{"formula": "BiSb2Te4", "sg": "R-3m", "case": "sheet, 1 layer", "xc": "HSE03", "computed band gap [eV]": 0.00}
{"formula": "Ni4Pd", "sg": "Immm", "xc": "HSE06", "remark": "doubtful: the cell isn't fully relaxed", "computed band gap [eV]": 0.00}
{"formula": "Ta10Nb", "sg": "C2/m", "case": "(001) surface, 14.2 Å film", "xc": "rev-vdW-DF2", "computed band gap [eV]": 0.00}
{"formula": "orthorhombic SnGe2", "sg": "Imma, No. 74", "case": "(110) face, 4.0 Å slab, dangling bonds saturated with H", "xc": "HSE06", "computed band gap [eV]": 3.60}